pre-reactive complex in the gas-phase insertion reaction of WBr5 with SiH2 to give W(SiH2Br)Br4, doublet spin state
functional: ωB97X-D3(BJ)
W–Br distance (bond broken in the reaction): 2.59 angstrom
Mayer bond order of the W–Br bond broken in the reaction: 0.60
tungsten–silicon distance for the bond that the reaction forms: 3.12 angstrom
MBO(W–Si) for the bond formed during the reaction: 0.26
silicon–bromine distance for the bond that the reaction forms: 2.40 angstrom
MBO(Si–Br) for the bond formed during the reaction: 0.77

WBr5 + SiH4 → W(SiH3)Br4 + HBr (silylation, gas phase)
functional: ωB97X-D3(BJ)
R_W–Br (reacting bond in reactant 1): 2.39 angstrom
Mayer bond order in reactant 1 of the W–Br bond involved in the reaction: 1.20
W Hirshfeld charge (first reactant): 0.39 e
d(H–Si) of the reacting bond in the second reactant: 1.48 angstrom
Mayer bond order of the reacting H-Si bond in the second reactant: 0.96

post-reaction complex for the gas-phase silyl transfer WBr5 + Si2H6 → W(SiH3)Br4 + SiH3Br, doublet spin state
functional: ωB97X-D3(BJ)
W–Br distance (bond broken in the reaction): 4.04 angstrom
Mayer bond order of the W–Br bond broken in the reaction: 0.03
Si–Si distance (breaking bond): 4.06 angstrom
Mayer bond order of the Si-Si bond cleaved in the reaction: 0.00
tungsten–silicon distance for the bond that the reaction forms: 2.39 angstrom
MBO(W–Si) for the bond formed during the reaction: 1.04